Lu2O3 (lutetium sesquioxide) in #167; r2SCAN; ΔHf: -3.82 eV per atom; vs expt.: Lu2O3 (Ia-3): formation enthalpy = -1878.2 kJ/mol (298.15 K)